r2SCAN-D4/SMD//B3LYP-D4 predicts that the H3O⁺-promoted hydrolysis of the Si–N bond of the Si3N4 model cluster Si(NH2)2F-NHSiH3 in water (2 further explicit waters, etchant at 1 mol/L, associative path) (remark: this method missed its lab check) has a reactant-complex free energy at 25 °C, referenced to the free reactants of -14.6 kJ/mol, a Gibbs free energy of the first transition state (Si-O bond formation) relative to the separated reactants at 25 °C of -3.8 kJ/mol, a free-energy difference at 25 °C (first intermediate, an adduct, minus separated reactants) of -26.4 kJ/mol, a free energy of the second transition state (3 hydrogen transfers) with respect to the isolated reactants at 25 °C of -25.6 kJ/mol, a Gibbs free energy change from the separated reactants to the second intermediate, an adduct, at 25 °C of -83.7 kJ/mol and a G(TS3, Si-O forming) − G(separated reactants) at 25 °C of -59.4 kJ/mol.
ωB97M-V/C-PCM//B3LYP-D4 gives the aqueous cleavage of the B-F bond of [B(OH)3-F]⁻ by OH⁻ (3 further explicit waters, etchant at 1 mol/L, dissociative path) (remark: this method missed its lab check; continuum solvation is poor at so high a charge) a reactant-complex free energy at 25 °C, referenced to the free reactants of 31.2 kJ/mol, a Gibbs energy of the first transition state relative to the separated reactants (B-F breaks, 25 °C) of 50.1 kJ/mol, a Gibbs free energy of the intermediate (bond cleaved, nothing in its place) relative to the separated reactants at 25 °C of 12.0 kJ/mol, a relative Gibbs energy of TS2 (B-O formation and H transfer, 25 °C, separated reactants = 0) of 51.9 kJ/mol and a relative Gibbs energy of the post-reaction complex (25 °C, separated reactants as zero) of -2.3 kJ/mol.
PBE0-D3(BJ)/SMD//B3LYP-D4 gives the aqueous cleavage of the Si-O bond of Si(OH)3-OZr(OH)3 (a cluster model of a silicate of Zr) by HF with H3O⁺ (3 further explicit waters, etchant at 1 mol/L, its parts already together, associative path) (remark: this method missed its lab check; includes the metal's uptake of water; the metal may hold too few waters; forms with a further bridge, which can be much lower, were left out) a reactant-complex free energy at 25 °C, referenced to the free reactants of -67.6 kJ/mol, a Gibbs free energy of the first transition state (Si-F bond formation) relative to the separated reactants at 25 °C of -23.0 kJ/mol, a free-energy difference at 25 °C (first intermediate, an adduct, minus separated reactants) of -33.8 kJ/mol, a free energy of the second transition state (3 hydrogen transfers) with respect to the isolated reactants at 25 °C of -18.2 kJ/mol, a Gibbs free energy change from the separated reactants to the second intermediate, an adduct, at 25 °C of -43.8 kJ/mol and a Gibbs free energy of TS3 (Si-O bond cleavage) relative to the separated reactants at 25 °C of -19.6 kJ/mol.
ωB97M-V/C-PCM//B3LYP-D4 gives the reaction of the F⁻ anion with the silicon nitride model compound Si(NH2)2(OH)-N(SiH3)2 to break the Si–N bond under aqueous conditions (3 further explicit waters, etchant at 1 mol/L, associative path) (remark: this method missed its lab check) a reactant-complex free energy at 25 °C, referenced to the free reactants of 19.4 kJ/mol, a Gibbs free energy of the first transition state (Si-F bond formation) relative to the separated reactants at 25 °C of 49.7 kJ/mol, a Gibbs free energy change for forming the intermediate adduct from the separated reactants at 25 °C of 35.5 kJ/mol, a Gibbs energy of the Si–N cleavage transition state (TS2) at 25 °C measured from the reactants at infinite separation of 83.0 kJ/mol and a relative Gibbs energy of the post-reaction complex (25 °C, separated reactants as zero) of 15.7 kJ/mol.